We ran scalar-relativistic MP2 on an isolated pair of neutral Be and Nb atoms (lowest electronic state found, relative to the separate atoms) (remark: not checked against measurements) and found that its interaction energy (0.8 Å apart) is 84.90 eV, its interaction energy (0.9 Å apart) is 52.61 eV, its interaction energy (1 Å apart) is 32.52 eV, its interaction energy (1.1 Å apart) is 20.31 eV, its interaction energy (1.2 Å apart) is 13.07 eV and its interaction energy (1.3 Å apart) is 8.833 eV.
We ran scalar-relativistic CCSD(T) on an isolated pair of neutral Na and Cs atoms (lowest electronic state found, relative to the separate atoms) (remark: not checked against measurements) and found that its interaction energy (0.2 Å apart) is 10577.8 eV, its interaction energy (0.25 Å apart) is 6525.5 eV, its interaction energy (0.3 Å apart) is 4344.7 eV, its interaction energy (0.4 Å apart) is 2145.4 eV, its interaction energy (0.45 Å apart) is 1553.8 eV and its interaction energy (0.5 Å apart) is 1155.2 eV.
We ran scalar-relativistic r2SCAN on the isolated neutral He–He diatomic system (lowest state found, E(AB) − E(A) − E(B)) (remark: this method missed its lab check on noble gases' repulsion below 80 eV) and found that its interaction energy (1.2 Å apart) is 1.819 eV, its interaction energy (1.3 Å apart) is 1.216 eV, its interaction energy (1.4 Å apart) is 0.811 eV, its interaction energy (1.5 Å apart) is 0.540 eV, its interaction energy (1.6 Å apart) is 0.360 eV and its interaction energy (1.8 Å apart) is 0.161 eV.
We ran scalar-relativistic LDA on a single gas-phase pair of neutral Zn and Lu atoms (lowest state found, E(AB) − E(A) − E(B)) (remark: not checked against measurements) and found that its interaction energy (2.4 Å apart) is -0.257 eV, its interaction energy (2.6 Å apart) is -0.609 eV and its interaction energy (2.8 Å apart) is -0.709 eV.
When a single gas-phase pair of neutral Ne and Ge atoms (lowest state found, E(AB) − E(A) − E(B)) is calculated with scalar-relativistic MP2 (remark: not checked against measurements), the interaction energy (0.15 Å apart) is 10680.4 eV, the interaction energy (0.2 Å apart) is 6136.2 eV, the interaction energy (0.25 Å apart) is 3933.3 eV, the interaction energy (0.3 Å apart) is 2587.2 eV, the interaction energy (0.35 Å apart) is 1749.3 eV and the interaction energy (0.4 Å apart) is 1220.9 eV.
We ran scalar-relativistic CCSD(T) on an isolated pair of neutral K and Nb atoms (lowest electronic state found, relative to the separate atoms) (remark: not checked against measurements) and found that its interaction energy (0.35 Å apart) is 3859.1 eV, its interaction energy (0.4 Å apart) is 2678.6 eV, its interaction energy (0.45 Å apart) is 1908.7 eV, its interaction energy (0.5 Å apart) is 1405.8 eV, its interaction energy (0.6 Å apart) is 820.1 eV and its interaction energy (0.7 Å apart) is 505.5 eV.
When an isolated pair of neutral Cl and Nb atoms (lowest electronic state found, relative to the separate atoms) is calculated with scalar-relativistic PBE0 (remark: not checked against measurements), the interaction energy (0.6 Å apart) is 742.0 eV, the interaction energy (0.7 Å apart) is 459.6 eV, the interaction energy (0.8 Å apart) is 292.5 eV, the interaction energy (0.9 Å apart) is 186.2 eV, the interaction energy (1 Å apart) is 118.1 eV and the interaction energy (1.1 Å apart) is 76.37 eV.
When a single gas-phase pair of neutral Mn and Sn atoms (lowest state found, E(AB) − E(A) − E(B)) is calculated with scalar-relativistic r2SCAN (remark: not checked against measurements), the interaction energy (1.3 Å apart) is 44.98 eV, the interaction energy (1.4 Å apart) is 29.44 eV, the interaction energy (1.5 Å apart) is 18.89 eV, the interaction energy (1.6 Å apart) is 12.00 eV, the interaction energy (1.8 Å apart) is 4.108 eV and the interaction energy (2 Å apart) is 0.389 eV.
When a single gas-phase pair of neutral Rh and Hg atoms (lowest state found, E(AB) − E(A) − E(B)) is calculated with scalar-relativistic PBE0 (remark: not checked against measurements), the interaction energy (0.9 Å apart) is 453.8 eV, the interaction energy (1 Å apart) is 284.4 eV, the interaction energy (1.1 Å apart) is 183.6 eV, the interaction energy (1.2 Å apart) is 119.8 eV, the interaction energy (1.3 Å apart) is 78.59 eV and the interaction energy (1.4 Å apart) is 51.50 eV.
We ran scalar-relativistic ωB97M-V on a single gas-phase pair of neutral Br and W atoms (lowest state found, E(AB) − E(A) − E(B)) (remark: not checked against measurements) and found that its interaction energy (0.35 Å apart) is 8843.1 eV, its interaction energy (0.4 Å apart) is 6039.8 eV, its interaction energy (0.45 Å apart) is 4259.6 eV, its interaction energy (0.5 Å apart) is 3055.6 eV, its interaction energy (0.6 Å apart) is 1597.8 eV and its interaction energy (0.7 Å apart) is 891.4 eV.
We ran scalar-relativistic LDA on a single gas-phase pair of neutral Rb and La atoms (lowest state found, E(AB) − E(A) − E(B)) (remark: not checked against measurements) and found that its interaction energy (0.8 Å apart) is 597.2 eV, its interaction energy (0.9 Å apart) is 383.6 eV, its interaction energy (1 Å apart) is 257.4 eV, its interaction energy (1.1 Å apart) is 176.9 eV, its interaction energy (1.2 Å apart) is 122.5 eV and its interaction energy (1.3 Å apart) is 85.66 eV.
We ran scalar-relativistic Hartree-Fock on a single gas-phase pair of neutral Cu and Lu atoms (lowest state found, E(AB) − E(A) − E(B)) (remark: not checked against measurements) and found that its interaction energy (0.8 Å apart) is 397.1 eV, its interaction energy (0.9 Å apart) is 231.9 eV, its interaction energy (1 Å apart) is 140.6 eV, its interaction energy (1.1 Å apart) is 87.12 eV, its interaction energy (1.2 Å apart) is 54.67 eV and its interaction energy (1.3 Å apart) is 34.73 eV.
When an isolated pair of neutral O and Sb atoms (lowest electronic state found, relative to the separate atoms) is calculated with scalar-relativistic r2SCAN (remark: not checked against measurements), the interaction energy (0.2 Å apart) is 7601.0 eV, the interaction energy (0.25 Å apart) is 4689.8 eV, the interaction energy (0.3 Å apart) is 3079.6 eV, the interaction energy (0.35 Å apart) is 2139.7 eV, the interaction energy (0.4 Å apart) is 1545.5 eV and the interaction energy (0.45 Å apart) is 1131.7 eV.
When a single gas-phase pair of neutral Ti and Sb atoms (lowest state found, E(AB) − E(A) − E(B)) is calculated with scalar-relativistic LDA (remark: not checked against measurements), the interaction energy (1.2 Å apart) is 71.15 eV, the interaction energy (1.3 Å apart) is 46.11 eV, the interaction energy (1.4 Å apart) is 29.83 eV, the interaction energy (1.5 Å apart) is 19.23 eV, the interaction energy (1.6 Å apart) is 11.64 eV and the interaction energy (1.8 Å apart) is 2.756 eV.
We ran scalar-relativistic ωB97M-V on an isolated pair of neutral He and Ca atoms (lowest electronic state found, relative to the separate atoms) (remark: not checked against measurements) and found that its interaction energy (0.05 Å apart) is 8188.2 eV, its interaction energy (0.07 Å apart) is 5229.6 eV, its interaction energy (0.1 Å apart) is 3121.4 eV, its interaction energy (0.125 Å apart) is 2210.3 eV, its interaction energy (0.15 Å apart) is 1649.4 eV and its interaction energy (0.2 Å apart) is 1019.3 eV.
We ran scalar-relativistic PBE0 on a single gas-phase pair of neutral P and Ge atoms (lowest state found, E(AB) − E(A) − E(B)) (remark: not checked against measurements) and found that its interaction energy (0.5 Å apart) is 951.3 eV, its interaction energy (0.6 Å apart) is 536.6 eV, its interaction energy (0.7 Å apart) is 303.5 eV, its interaction energy (0.8 Å apart) is 180.5 eV, its interaction energy (0.9 Å apart) is 113.0 eV and its interaction energy (1 Å apart) is 73.09 eV.